DFT-HSE06 gives the (010) surface of Ga2NP in Cm (3.5 Å film) an electron affinity of 2.9 eV. TM predicts that Sn_Ga (site 2 of 2) in MgScIr4Ga2 in P4/mmm, No. 123 (12.5% Sn) has a density of states within about 0.4 eV of the Fermi level of 0.174 states/eV per atom. DFT-r2SCAN gives Ta4CrMn in P4/mmm a density of states within about 0.4 eV of the Fermi level of 0.722 states/eV per atom. SevenNet-l3i5 (machine-learned potential) gives NiPtO3 in R-3 (remark: not the ground state) an elastic constant C44 of 48.82 GPa, a Poisson's ratio (Hill average) of 0.343, a longitudinal speed of sound in a polycrystal of 5.015 km/s, a transverse speed of sound in a polycrystal of 2.454 km/s and an elastic Debye temperature of 369.0 K.